First-principles data

crystal; symmetry; system; method; remark; result
Ca3Fe2O4Cl2; #139; same cell size and shape as Sr3Fe2O4Cl2; r2SCAN meta-GGA; -; magnetization M 0.7 Bohr magnetons per atom
SrTe3; #113; -; r2SCAN meta-GGA; -; formation energy from the elements -0.9 eV atom⁻¹
TiRuBr6; P-31m; -0.5% biaxial strain in the (0001) plane; r2SCAN+rVV10; -; atomic volume 27 Å^3/atom
Ta2AgO6; P-1; -; DFT-LDA; doubtful: it includes the strain energy of another functional's geometry; formation energy from the elements -2.5 eV atom⁻¹